Computed values

- h-boron nitride (P6_3/mmc), Mo-on-B substitution: HSE highest stable charge 2 e
- normal spinel magnesium aluminium oxide, Na-on-Al substitution: DD-RSH-CAM highest stable charge 2 e, lowest stable charge -2 e
- monoclinic hafnium(IV) oxide (P2_1/c), Ti interstitial: HSE (remark: a lower state may be missing; this method missed its lab check) highest stable charge 4 e
- hexagonal lanthanum sesquioxide (P-3m1), Pb-on-La substitution: HSE (remark: this method missed its lab check) highest stable charge 1 e, lowest stable charge -1 e